cubic perovskite KNbO₃
functional: HSE06@PBE
calculated minimum vertical band gap: 3.997 eV

Sc₂InGaO₆ (R3, No. 146), ε_biax = +1% in the (0001) plane
functional: DFT (PBEsol)
electron band mass: 0.42 mₑ